N substituting for S (site 3 of 5) in ZrSn3S5Se3 (space group P3m1) (1 in 15) was studied in r2SCAN+D3(BJ), where its substitutional energy equals 2.09 eV.
A W_Ni center (site 1 of 2) in BaNi4O8 (space group No. 166) (25% W doping) was studied in HSE06, where its total spin magnetic moment of the cell equals 4 Bohr magnetons and its largest local spin magnetic moment μ_spin equals 1.278 Bohr magnetons.
Within GW (G0W0 from r2SCAN), CaN6 (space group No. 70) is found to have a calculated largest gap near E_F of 6.576 eV and a calculated energy gap between occupied and unoccupied states of 6.576 eV.
A (110) slab of HfZrMoZn (space group No. 99) (11.9 Å slab) was studied in r2SCAN-L, where its work function equals 4.24 eV.
Within r²SCAN, a Pt_Cu center in Sc4AgCu2Zn (space group No. 166) (on 1 of 8 sublattice sites) is found to have a lattice parameter along the a axis of 4.678 Å, a unit-cell edge length c of 22.98 Å, a ⟨d_NN⟩ (dopant site, 14-fold coordination) of 3.064 Å and a change in cell volume per atom of 0.156 %.
A Ru_Fe center (next to 7 Al and 3 Fe) in LaFe5Al7 (space group No. 5) (on 1 of 10 sublattice sites) was studied in PBEsol, where its lattice parameter along the a axis equals 10.05 Å, its length of lattice vector b equals 8.697 Å, its unit-cell edge length c equals 5.012 Å, its ⟨d_NN⟩ (dopant site, 10-fold coordination) equals 2.597 Å and its change in cell volume per atom equals 1.263 %.
WTa2Ru5 (space group No. 42) was studied in HSE06, where its electronic density of states near the Fermi level (within about 0.4 eV) equals 0.609 states/eV per atom.
Zn5Cd3Hg2Se2Te8 (space group No. 6) was studied in PBEsol, where its heat of formation equals -0.36 eV/atom.